Calculated properties

Q: What does HSE06 give for an N vacancy with added 2 F near the interface of Al2SiO5 on GaN(0001) (1.5 Å into the GaN from interface 1, the Ga face, (0001), of GaN against Al2SiO5) (remark: one site in one model; the defect moves or rebonds away from this site; includes a wider rearrangement of the stack; not checked against measurements)?
A: The passivation energy ΔE_pass w.r.t. molecular F2 at EF − E_VBM = Eg/2 in GaN (< 0 if exothermic) is -5.53 eV and the passivation reaction energy (negative if exothermic) from 2 HF, releasing H2 (Fermi level at mid-gap of GaN) is 0.28 eV.

Task: estimate the RPBE on r2SCAN geometries result for an extra Na atom in amorphous Ir45Ta55 (relaxed from the largest voids, mean over sites) (remark: the same calculation in r2SCAN missed its lab check; a learned potential made the glass; single hops understate the barrier to diffusion).
Answer: activation energy of the lowest-barrier elementary jump 1.43 eV

Q: What does r²SCAN give for interstitial chlorine in amorphous indium gallium zinc oxide (In:Ga:Zn = 1:3:6) (remark: a learned potential made the glass; not checked against measurements; a lower hop is often missed; one hop doesn't show how mobile it is)?
A: The standard deviation over sites of the lowest single-hop barrier for Cl migration, charge -1 is 0.26 eV.

Q: What does HSE06 give for polar orthorhombic (Pca21) Hf0.25Zr0.75O2 with Ga on 6.25% of the cation sites and compensating vacancies on 1.56% of the O sites (stress-free, Zr23Hf7Ga2O63 SQS supercell, one configuration) (remark: not checked against measurements)?
A: The calculated bandgap energy (counting any defect levels) is 5.2 eV.

Q: What does r2SCAN + T-matrix and Boltzmann transport give for a La substitutional on B in zinc blende BP (defect charge +1, spin moment 1 μB, off-site La configuration, n_def = 1×10²⁰ cm⁻³, scattering by free carriers excluded) (remark: this method missed its lab check on dopants that give free carriers; leaves out scattering by the defect's spin or reorientation; rough, as its electronic state depends on the k-points; rough, as an atom is too loosely held to be harmonic)?
A: The lattice thermal conductivity κL at 300 K in the mass-only approximation for defect scattering is 131 W/(m K) and the κ_lat at 300 K with the defect modeled as a pure force-constant perturbation is 127 W/(m K).

Q: What does r2SCAN on HSE06 geometries give for a Ti substitutional on Mg in MgO (charge +1, spin 1/2, about D4h symmetry, nucleus: O with 1 Ti at 2.09 Å and 5 Mg at 2.12 to 2.14 Å, 2.09 Å from the atom with the most spin, mean of 4 alike) (remark: in a test radical the isotropic part was over 25% off the all-electron value)?
A: The ¹⁷O isotropic hyperfine coupling constant is -2.69 MHz and the anisotropic part b of the ¹⁷O hyperfine interaction (A∥ = a_iso + 2b) is -4.09 MHz.

Task: estimate the RPBE on rescaled r2SCAN geometries result for an excess boron atom in a-Ti35Si22N43 (averaged over cells, excluding ZPE) (remark: not checked against measurements; a most stable site has a host atom moved to another place, and a lower one may have been missed; an unconverged hop may be higher; for H in metallic glasses such barriers are mostly above the measured ones; a learned potential made the glass).
Answer: diffusion barrier 2.04 eV

Task: estimate the transition-state theory on rev-vdW-DF2//r2SCAN+rVV10 result for the reaction O-SiH2I* + H2O2 → O-SiHI(OH)* + H2O (oxidant's insertion; following O-H* + SiH2I2 → O-SiH2I* + HI; the grafted Si is bonded to one O of the surface) on α-cristobalite SiO2(101) surface with 4.9 single silanol groups/nm² (1.63 nm² surface cell) (remark: not checked against measurements; a lower path may exist; other bonds change too).
Answer: log10 surface reaction rate constant (s⁻¹, from the adsorbed state, 300 °C) 9.3 and log10 surface reaction rate constant (s⁻¹, from the adsorbed state, 400 °C) 9.7